Simulation summary

[rev-vdW-DF2] atomic oxygen occupying a subsurface interstice of silicon/titanium-terminated Ti₅Si₃(0001), weakest-bound O at 4.2 atoms/nm² (2/cell), most stable site at 2.15–4.3 Å depth, others still adsorbed (remark: run without spin, though it may be magnetic): height of O above the clean surface's top atoms = -3.86 Å, distance from O to the nearest Ti = 2.16 Å, distance from O to the nearest other O of the layer = 4.61 Å, Bader charge of O = -1.38 e
[rev-vdW-DF2] subsurface interstitial O under the Sc-terminated ScSi(010) surface, axes c < a < b, the most weakly bound atom of an adsorbed layer of 5.2 O atoms/nm² (3 per cell), with the others left on the surface, most stable site up to 2.15 Å deep: height of O above the clean surface's top atoms = -0.42 Å, distance from O to the nearest Si = 1.70 Å, distance from O to the nearest Sc = 2.03 Å, distance from O to the nearest other O of the layer = 2.51 Å, Bader charge of O = -1.50 e
[rev-vdW-DF2] O in-diffusion saddle point for the mixed Al–Ru termination of RuAl(110), most weakly bound O adatom at a coverage of 10.5 atoms/nm² (8 per cell), the rest remaining adsorbed, between its most stable surface site and its most stable subsurface site within 2.15 Å of the surface (remark: the saddle leads to a state with another adatom moved): height of O above the clean surface's top atoms = 0.18 Å, distance from O to the nearest Al = 1.84 Å, distance from O to the nearest Ru = 1.97 Å, distance from O to the nearest other O of the layer = 2.62 Å, Bader charge of O = -1.15 e
[rev-vdW-DF2] O in-diffusion saddle point at the (101̄1)-oriented Ru surface, 1.5 O/nm², most stable subsurface site at depth ≤ 2.15 Å ↔ most stable site at depth 2.15–4.3 Å: height of O above the clean surface's top atoms = -3.45 Å, distance from O to the nearest Ru = 1.89 Å, Bader charge of O = -0.94 e